Computed values

gaseous TiCp2H2; PBE0-D3(BJ); shortest Ti-C bond in the coordination sphere of the central atom: 2.314 angstrom; longest center-to-ligand Ti-C distance: 2.372 angstrom; d_Ti-H (central atom-ligand bond): 1.701 angstrom; IAO atomic charge at the Ti center: 1.04 e; atoms-in-molecules (AIM) charge of the central Ti atom: 1.73 e
gaseous TiCp2HCl; PBE0-D3(BJ); shortest Ti-C bond in the coordination sphere of the central atom: 2.332 angstrom; longest center-to-ligand Ti-C distance: 2.380 angstrom; d_Ti-H (central atom-ligand bond): 1.664 angstrom; d_Ti-Cl (central atom-ligand bond): 2.296 angstrom; IAO atomic charge at the Ti center: 1.07 e; atoms-in-molecules (AIM) charge of the central Ti atom: 1.78 e
gaseous Ti(C5Me5)(OMe)3⁺, doublet, cation of: trimethoxo(pentamethylcyclopentadienyl)titanium; ωB97X-D3(BJ); shortest central atom–ligand distance d(Ti–C): 2.447 angstrom; longest Ti–C distance from the central atom to a ligand: 2.551 angstrom; Ti–O distance (center to ligand): 1.767 angstrom; smallest C5Me5-Ti-O angle: 109 degrees; largest C5Me5-Ti-O angle: 118 degrees; smallest O–Ti–O bond angle: 104 degrees
gaseous TiCp2Cl2; PBE0-D3(BJ); shortest Ti-C bond in the coordination sphere of the central atom: 2.354 angstrom; longest center-to-ligand Ti-C distance: 2.403 angstrom; d_Ti-Cl (central atom-ligand bond): 2.319 angstrom; IAO atomic charge at the Ti center: 1.20 e; atoms-in-molecules (AIM) charge of the central Ti atom: 1.88 e
gaseous Ti(MeCp)F3, name: trifluoro(methylcyclopentadienyl)titanium; ωB97X-D3(BJ); shortest central atom–ligand distance d(Ti–C): 2.334 angstrom; longest Ti–C distance from the central atom to a ligand: 2.364 angstrom; Ti–F distance (center to ligand): 1.775 angstrom; smallest F–Ti–F bond angle: 104 degrees; max. bond angle F-Ti-F: 105 degrees; smallest F-Ti-MeCp angle: 113 degrees
gaseous TiCpBr3⁻, doublet, anion of: tribromo(cyclopentadienyl)titanium; ωB97X-D3(BJ); shortest central atom–ligand distance d(Ti–C): 2.318 angstrom; longest Ti–C distance from the central atom to a ligand: 2.400 angstrom; shortest central atom–ligand distance d(Ti–Br): 2.473 angstrom; longest Ti–Br distance from the central atom to a ligand: 2.497 angstrom; smallest Br–Ti–Br bond angle: 101 degrees; max. bond angle Br-Ti-Br: 103 degrees
gaseous Ti(MeCp)(OMe)3; PBE0-D3(BJ); shortest Ti-C bond in the coordination sphere of the central atom: 2.367 angstrom; longest center-to-ligand Ti-C distance: 2.415 angstrom; shortest Ti-O bond in the coordination sphere of the central atom: 1.800 angstrom; longest center-to-ligand Ti-O distance: 1.834 angstrom; IAO atomic charge at the Ti center: 1.44 e; atoms-in-molecules (AIM) charge of the central Ti atom: 2.18 e
gaseous Ti(C5Me5), name: (pentamethylcyclopentadienyl)titanium; ωB97X-D3(BJ) (remark: a ground state's spin is unsure); shortest central atom–ligand distance d(Ti–C): 2.318 angstrom; longest Ti–C distance from the central atom to a ligand: 2.379 angstrom
gaseous TiCp(NH2)2⁻, triplet, anion of: diamido(cyclopentadienyl)titanium; ωB97X-D3(BJ); shortest central atom–ligand distance d(Ti–C): 2.377 angstrom; longest Ti–C distance from the central atom to a ligand: 2.445 angstrom; Ti–N distance (center to ligand): 2.036 angstrom; smallest Cp–Ti–N bond angle: 128 degrees; maximum Cp–Ti–N angle: 130 degrees; θ_N-Ti-N: 102 degrees
gaseous TiCp2(OiPr)2; PBE0-D3(BJ); shortest Ti-C bond in the coordination sphere of the central atom: 2.417 angstrom; longest center-to-ligand Ti-C distance: 2.460 angstrom; d_Ti-O (central atom-ligand bond): 1.844 angstrom; IAO atomic charge at the Ti center: 1.37 e; atoms-in-molecules (AIM) charge of the central Ti atom: 2.06 e
gaseous TiCpH(NMe2)2; PBE0-D3(BJ); shortest Ti-C bond in the coordination sphere of the central atom: 2.349 angstrom; longest center-to-ligand Ti-C distance: 2.393 angstrom; d_Ti-H (central atom-ligand bond): 1.713 angstrom; shortest Ti-N bond in the coordination sphere of the central atom: 1.883 angstrom; longest center-to-ligand Ti-N distance: 1.907 angstrom; IAO atomic charge at the Ti center: 1.18 e
gaseous TiCp(OH)3⁺, doublet, cation of: (cyclopentadienyl)trihydroxotitanium; ωB97X-D3(BJ); shortest central atom–ligand distance d(Ti–C): 2.384 angstrom; longest Ti–C distance from the central atom to a ligand: 2.839 angstrom; shortest central atom–ligand distance d(Ti–O): 1.750 angstrom; longest Ti–O distance from the central atom to a ligand: 1.760 angstrom; smallest Cp–Ti–O bond angle: 101 degrees; maximum Cp–Ti–O angle: 125 degrees